Simulation summary

DFT (r2SCAN) run on hexagonal LaRh3In2 in P6/mmm finished: electrons per atom (filled shells, La 5d) = 2.0, band centre from the Fermi level (filled shells, La 5d) = -2.82 eV, electrons per atom (filled shells, La 4f) = 0.3, band centre from the Fermi level (filled shells, La 4f) = -1.84 eV, electrons per atom (filled shells, Rh 4d) = 8.4, band centre from the Fermi level (filled shells, Rh 4d) = -2.23 eV
DFT (r2SCAN) run on VNi12In3 in P4/mmm finished: electrons per atom (filled shells, V 3d) = 3.9, band centre from the Fermi level (filled shells, V 3d) = -2.73 eV, electrons per atom (filled shells, Ni 3d) = 8.9, band centre from the Fermi level (filled shells, Ni 3d) = -1.84 eV, electrons per atom (filled shells, In 5s) = 1.3, band centre from the Fermi level (filled shells, In 5s) = -6.70 eV
r2SCAN+rVV10 run on orthorhombic Cs2OSeCl4 in Cmcm finished: electrons per atom (filled shells, Cl 3p) = 5.5, band centre from the valence band top (filled shells, Cl 3p) = -1.06 eV
r2SCAN+rVV10 run on C8H10BLiO10 in P-1 finished: electrons per atom (filled shells, O 2p) = 4.6, band centre from the valence band top (filled shells, O 2p) = -4.05 eV
r2SCAN+U run on tetragonal KAmW4O12 in P4/mmm finished: electrons per atom (filled shells, W 5d) = 3.3, band centre from the Fermi level (filled shells, W 5d) = -6.00 eV, electrons per atom (filled shells, O 2p) = 4.9, band centre from the Fermi level (filled shells, O 2p) = -5.58 eV
r2SCAN+rVV10 run on monoclinic Tl3MnPa2S6 in C2/m finished: electrons per atom (filled shells, Pa 5f) = 1.8, band centre from the valence band top (filled shells, Pa 5f) = -1.33 eV, electrons per atom (filled shells, S 3p) = 4.5, band centre from the valence band top (filled shells, S 3p) = -3.95 eV
DFT (r2SCAN) run on Sc2HfCuAu2Zn3 in Amm2 finished: electrons per atom (filled shells, Sc 3d) = 2.0, band centre from the Fermi level (filled shells, Sc 3d) = -2.10 eV, electrons per atom (filled shells, Hf 5d) = 3.4, band centre from the Fermi level (filled shells, Hf 5d) = -2.47 eV, electrons per atom (filled shells, Cu 3d) = 9.8, band centre from the Fermi level (filled shells, Cu 3d) = -3.33 eV
DFT (r2SCAN) run on cubic TiNbMoIr in F-43m finished: electrons per atom (filled shells, Ti 3d) = 2.8, band centre from the Fermi level (filled shells, Ti 3d) = -2.49 eV, electrons per atom (filled shells, Nb 4d) = 4.1, band centre from the Fermi level (filled shells, Nb 4d) = -3.18 eV, electrons per atom (filled shells, Mo 4d) = 5.5, band centre from the Fermi level (filled shells, Mo 4d) = -2.28 eV